Computed values

* Ba2CN2O [R-3m]: r2SCAN50 calculated smallest direct gap 6.956 eV
* Y2TiInN [P4/mmm, tetragonal]: SevenNet-0 (machine-learned potential) elastic constant C44 35.01 GPa, Poisson's ratio (Hill average) 0.318, longitudinal speed of sound in a polycrystal 5.156 km/s, transverse speed of sound in a polycrystal 2.663 km/s, elastic Debye temperature 326.7 K
* Rb2AsOF5 [I4mm, tetragonal], +1% biaxial strain in the (110) plane, other dimensions held: hybrid DFT (HSE06) calculated smallest direct gap 5.466 eV
* Lu2AgC [R-3m, rhombohedral]: MACE-MPA-0 (machine-learned potential) formation energy -0.37 eV per atom
* Cd2Si [Fm-3m, cubic]: vdW-DF2 density of states within about 0.2 eV of the Fermi level 0.318 states/eV per atom, mean Fermi velocity 8.370 10⁵ m/s, shear modulus (Hill average) 7.77 GPa, Young's modulus (Hill average) 21.57 GPa, elastic constant C11 42.53 GPa, elastic constant C12 27.09 GPa
* HfNbC2 [R-3m], +2% biaxial strain in the (11-20) plane: DFT (r2SCAN) strain normal to the (11-20) plane -0.999 %
* VPd2Au [P4/mmm, tetragonal]: hybrid DFT (HSE06) elastic constant C13 143.8 GPa, elastic constant C33 221.0 GPa, elastic constant C44 63.54 GPa, Poisson's ratio (Hill average) 0.382, longitudinal speed of sound in a polycrystal 4.324 km/s, transverse speed of sound in a polycrystal 1.887 km/s
* HfSiO4 [I41/amd], +3% biaxial strain in the (001) plane: OFR2 calculated band gap 5.22 eV [experiment: unstrained HfSiO4 (amorphous): band gap = 6.0 eV]
* ordered Si0.5Ge0.5O2 [Cc, monoclinic], +0.8% biaxial strain in the (001) plane: DFT (r2SCAN) lattice constant a 5.032 Å, lattice constant b 8.937 Å, lattice constant c 8.398 Å, density 2.897 g/cm³, shortest distance from Si to its first shell of neighbours 1.618 Å, longest distance from Si to its first shell of neighbours 1.623 Å
* CaIrMnSi2 [I-4m2, tetragonal]: r2SCAN+rVV10 net magnetic moment 0.54 μB per atom
* Y2InSbTe6 [Cm], on the lattice of Bi2InSbTe6: rVV10 calculated band gap 0.00 eV
* MgB2GeO6 [R-3]: DFT (LDA) bulk modulus 174 GPa